DFT-LDA run on TiP₂O₆F₂ (space group P3̄m1), nanosheet, 3 layers finished: effective mass of electrons = 0.87 m_0
r2SCAN+D3(BJ)-ATM run on ScAlAs₂S₈ (space group P4̄) finished: effective mass of electrons = 0.69 m_0
r2SCAN meta-GGA run on SrAg2GeS4 (space group I222) finished: effective mass of electrons = 0.26 m_0
DFT (PBEsol) run on B3 beryllium selenide finished: effective mass of electrons = 0.34 m_0
N12-SX run on AgBSe₂ (space group P1̄), nanosheet, 2 layers finished: effective mass of electrons = 0.45 m_0
DFT (PBEsol) run on MgZn₃Se₃Te (space group R3m) finished: effective mass of electrons = 0.11 m_0
WC run on Cs₆P₂Se₅S (space group Cm) finished: effective mass of electrons = 0.65 m_0
DFT-LDA run on Cr2Cu2SbS6 (space group C2/m) finished: effective mass of electrons = 0.58 m_0
HSEsol run on Ba₂SrMg₃O₆ (space group C2) finished: effective mass of electrons = 0.42 m_0
MS0 run on HgZn₄S₃Se₂ (space group Imm2) finished: effective mass of electrons = 0.14 m_0
vdW-DF-C09 run on Zn4SSe2Te (space group Amm2) finished: effective mass of electrons = 0.12 m_0
r2SCAN meta-GGA run on BaCoTe₂O₈ (space group C2/m) finished: effective mass of electrons = 0.52 m_0
r2SCAN+SOC run on PbSrHfS₄ (space group Cmmm) (remark: doubtful) finished: effective mass of electrons = 0.27 m_0
AM05 run on Na₄LiSbO₅ (space group Cm) finished: effective mass of electrons = 0.38 m_0
DFT-LDA run on RbAgH₂Br₄ (space group I222) finished: effective mass of electrons = 0.36 m_0
rev-vdW-DF2 run on In₂Al₂Se₃Te (space group Pm) finished: effective mass of electrons = 0.18 m_0
BEEF-vdW run on HfSe₂I₂ (space group P1̄) finished: effective mass of electrons = 1.60 m_0
r2SCAN meta-GGA run on B₇N₄P₃ (space group Cm) finished: effective mass of electrons = 0.47 m_0
r2SCAN+D3(BJ) run on WMo₃Se₄Te₄ (space group Cm) (remark: doubtful) finished: effective mass of electrons = 0.60 m_0
vdW-DF run on K₄LiAg₃Se₄ (space group I4̄2m) finished: effective mass of electrons = 0.19 m_0
r2SCAN+D3(BJ) run on NdBr3 (space group Cmcm) (remark: doubtful: differences from other cells or methods may come from unequal k-meshes, smearings or other settings) finished: effective mass of electrons = 4.69 m_0
PBEsol+D3(BJ) run on Mg₂Cd₄SSe₅ (space group P1) finished: effective mass of electrons = 0.13 m_0
vdW-DF2 run on In3Al2P3Sb2 (space group Cm) finished: effective mass of electrons = 0.06 m_0
DFT (PBEsol) run on Rb₂TeCl₂Br₄ (space group I4/m) finished: effective mass of electrons = 0.43 m_0